Calculated properties

r2SCAN+rVV10 predicts that polar orthorhombic (Pca21) ZrO2 with Mg on 6.25% of the cation sites and Ta on 12.5% of the cation sites (stress-free, one quasi-random Zr26Ta4Mg2O64 cell) has a CN_eff(O) of 3.3 and an average length of bonds to O of 2.123 Å.